Simulation summary

Compound; System; Theory; Remark; ΔBE(Si 2p) vs. the interior mean of defect-free Si [eV]
SiO2 on (001) silicon (model 3); "Si atom (bonded to 1 H at 1.47 Å and 3 Si at 2.32 to 2.33 Å; bonded to the added H; 2.1 Å into the Si from the interface) at a Si vacancy with added 3 H (charge -1; 3.3 Å into the Si from the interface) in a stack"; r2SCAN ΔSCF on HSE06 geometries; "atoms' shifts narrowly missed their lab check; one small model of the interface; the frozen core made Si's shifts 12% too large in test molecules"; -0.53